First-principles data

formula, system, functional, remark, result
"substrate-free HfO₂ film 6 cation layers thick, cut parallel to the (101) plane of the tetragonal P42/nmc crystal", "indexed on a 3.6 × 3.6 × 5.2 Å cell, bare, doped with 1 N for O and 1 F for O per 45 Å² cell, dopants in the outermost cation layer", PBEsol on r2SCAN+rVV10 geometries, not checked against measurements; the doped film is only metastable, solution energy (taking up HF and NH3 and giving off H2O) 0.939 eV per N; change in vacuum-level offset upon doping (face nearer the dopants minus far face) -0.27 eV
"substrate-free Hf₀.₅Zr₀.₅O₂ film 6 cation layers thick, cut parallel to the (101) plane of the tetragonal P42/nmc crystal", "indexed on a 3.6 × 3.6 × 5.2 Å cell, Hf and Zr in alternate planes, bare, doped with 2 N for O and 1 O vacancy per 45 Å² cell, dopants in the middle layers", LDA on r2SCAN+rVV10 geometries, not checked against measurements; the doped film is only metastable, dopant solution energy referenced to NH₃ (taken up) and H₂O (released) 2.912 eV per N; unsigned change in vacuum-level step relative to the undoped film 0.44 eV